First-principles data

At the HSE06 ΔSCF on r²SCAN+rVV10 geometries level, a C atom (in C4H12N2Sn; bonded to 3 H and N; one of 4 alike) of the adsorbed product of the step O-H* + O-Sn(NMe2)3* → (O)2Sn(NMe2)2* + HNMe2 (earlier: Sn(NMe2)4 binds at O-H and loses NMe2 as HNMe2) on amorphous InGaZnO4 with 6.9 OH per nm² (coverage 0.86 per nm²) (remark: not checked against measurements; one small patch, and a learned potential made the glass; the surface is metastable, as it has a lower form; the product may have lower forms) shows a C 1s core-level shift (CLS) referenced to C with 3 H and one N as bonded neighbors in the isolated Sn(NMe2)4 molecule of -0.99 eV.
At the TASK on r²SCAN geometries level, diamond (Fd-3m) with 0.781% of the C atoms replaced by As (1.4×10²¹ cm⁻³) (periodic neutral impurities, r2SCAN lattice of the undoped host, spin-orbit coupling neglected) (remark: not checked against measurements) shows a ratio of doped to pristine band group velocity at the Fermi level, with supercell folding corrected for of 1, an unfolded spectral weight at the Fermi level of 87 %, a projection of the band onto As atoms at the Fermi surface of 6.7 % and a projected weight of the undoped band on the atom to be replaced, at the Fermi surface of 0.8 %.
According to HSE06 on r²SCAN+rVV10 geometries, w-AlN with 12.5% of the cation sites occupied by Mg and 12.5% by Hf (dopants in every other c-plane only) (mechanically free, Al36Mg6Hf6N48 cell, lowest of the unconstrained pathways found for reversing the polarization of 48 formula units) has a calculated band-gap energy (at the transition state) of 3.70 eV.
At the r²SCAN on HSE06 geometries level, a Tc substitutional on Ti in rutile TiO2 (charge 0, spin 3/2, about D2h symmetry, nucleus: Tc with 6 O at 1.99 to 2.00 Å, part of the defect and with the most spin) (remark: transition-metal guests' couplings missed their lab check; the orbital term is left out, and may be large) shows an A_iso(⁹⁹Tc) of -320 MHz and a technetium-99 anisotropic hyperfine coupling b (A∥ = a + 2b) of 2.72 MHz.